Calculated properties

- Mg2Rb2PAs [P4mm]: mBEEF (remark: doubtful) hole mass (harmonic mean over directions) 0.764 m_e